Simulation summary

pristine β-Ga2O3(010), surface Ga atom (bonded to 3 O, and to Cl of the adsorbate; 0.1 Å above the adsorbate-free surface's top heavy atom; Ga-O 1.77 to 1.91 Å, Ga-adsorbate Cl 2.30 Å; one of 2 alike) beside reacted ZrCl4 (split into Cl3Zr (on Ga and O) and Cl (on Ga)), at a coverage of 0.73/nm² by r2SCAN ΔSCF on r2SCAN+rVV10 geometries (remark: its lab check passed, but had no case like this; the surface is metastable, as it has a lower form; its calibration, in a metal, may not carry over; other products may be lower) => EB(Ga 2p3/2) (adsorbate-free surface E_vac = 0, calibrated to one experimental line) 1123.23 eV
amorphous HfO2 bearing 6.7 OH groups per square nanometer, Ga atom (bonded to 3 Cl, and to O of the surface) of intact adsorbed GaCl3, at a coverage of 0.84/nm² by r2SCAN ΔSCF on r2SCAN+rVV10 geometries (remark: its lab check passed, but had no case like this; one small patch, and a learned potential made the glass; its calibration, in a metal, may not carry over; a bond of the surface opens) => EB(Ga 2p3/2) (adsorbate-free surface E_vac = 0, calibrated to one experimental line) 1123.14 eV
Ge(100)-(2×1) with two H atoms per dimer, one at each end, Ga atom (in C2H6Ga; bonded to 2 C, and to Ge of the surface) of the adsorbed product of the step Ge-H* + GaMe3 → Ge-GaMe2* + CH4, at a coverage of 0.78/nm² by r2SCAN ΔSCF on r2SCAN+rVV10 geometries (remark: its lab check passed, but had no case like this; its calibration, in a metal, may not carry over; the product may have lower forms) => EB(Ga 2p3/2) (adsorbate-free surface E_vac = 0, calibrated to one experimental line) 1121.76 eV
amorphous InGaZnO4 bearing 6.9 OH groups per square nanometer, surface Ga atom (bonded to 4 O, and to O of the adsorbate; 1.1 Å below the adsorbate-free surface's top heavy atom) beside the adsorbed product of the step O-MoF5* + H2O → O-MoF4(OH)* + HF (earlier: MoF6 binds at O-H and loses F as HF), at a coverage of 0.86/nm² by HSE06 ΔSCF on r2SCAN+rVV10 geometries (remark: its lab check passed, but had no case like this; one small patch, and a learned potential made the glass; the surface is metastable, as it has a lower form; its calibration, in a metal, may not carry over; the product may have lower forms) => EB(Ga 2p3/2) (adsorbate-free surface E_vac = 0, calibrated to one experimental line) 1122.41 eV
clean GaN(10-10), surface Ga atom (bonded to 3 N, and to F of the adsorbate; 0.1 Å below the adsorbate-free surface's top heavy atom; one of 2 alike) beside the adsorbed product of the step WF6 → WF5* + F*, at a coverage of 1.01/nm² by PBEsol ΔSCF on r2SCAN+rVV10 geometries (remark: its lab check passed, but had no case like this; its calibration, in a metal, may not carry over; the product may have lower forms) => EB(Ga 2p3/2) (adsorbate-free surface E_vac = 0, calibrated to one experimental line) 1121.96 eV
α-cristobalite SiO2(101) at a surface chlorine coverage of 4.9 nm⁻², Ga atom (in C2H6Ga; bonded to 2 C, and to Cl of the surface) of reacted GaMe3 (split into C2H6ClGa (with Cl from the slab, with no bond to the surface) and CH3 (on Si)), at a coverage of 0.61/nm² by r2SCAN ΔSCF on r2SCAN+rVV10 geometries (remark: its lab check passed, but had no case like this; its calibration, in a metal, may not carry over; other products may be lower) => EB(Ga 2p3/2) (adsorbate-free surface E_vac = 0, calibrated to one experimental line) 1123.46 eV
clean In0.5Ga0.5As(110), surface Ga atom (bonded to 3 As, and to Cl of the adsorbate; 0.7 Å below the adsorbate-free surface's top heavy atom) beside intact adsorbed Cl2, at a coverage of 0.69/nm² by PBEsol ΔSCF on r2SCAN+rVV10 geometries (remark: its lab check passed, but had no case like this; the alloy is an ordered stand-in; its calibration, in a metal, may not carry over; at best metastable, as a reacted form is lower) => EB(Ga 2p3/2) (adsorbate-free surface E_vac = 0, calibrated to one experimental line) 1121.86 eV
clean GaAs(110), surface Ga atom (bonded to 3 As, and to N of the adsorbate; 0.4 Å below the adsorbate-free surface's top heavy atom) beside intact adsorbed N2H4, at a coverage of 0.74/nm² by r2SCAN ΔSCF on r2SCAN+rVV10 geometries (remark: its lab check passed, but had no case like this; its calibration, in a metal, may not carry over) => EB(Ga 2p3/2) (adsorbate-free surface E_vac = 0, calibrated to one experimental line) 1121.86 eV